[PBEsol ΔSCF on r2SCAN+rVV10 geometries] a-HfO2 functionalized with OH at 6.7 groups/nm², surface Hf atom (bonded to 6 O, and to N of the adsorbate; 1.5 Å below the adsorbate-free surface's top heavy atom) beside the adsorbed product of the step O-H* + Ta(NMe2)5 → O-Ta(NMe2)4* + HNMe2, adsorbate coverage of 0.84 per nm² (remark: its lab check passed, but had no case like this; one small patch, and a learned potential made the glass; its calibration, in a metal, may not carry over; the product may have lower forms; less sure for a transition metal in a compound): core-level Hf 4f7/2 binding energy (from the vacuum level of the adsorbate-free surface, calibrated to one measured line) = 20.62 eV